Calculated properties

Calculations on the (001) surface of ZnP2O6 [C2/c] (7.1 Å film) with PW91 yield a conduction band minimum below the vacuum level of 4.6 eV.
With DFT-LDA, we obtain for a neutral Al-on-Cu antisite defect (13-fold site) in Ag2AlCu2 [I4mm] (25-atom supercell, referenced to the pure elements) (remark: doubtful: it includes the strain energy of another functional's geometry) an E_f of -0.8 eV.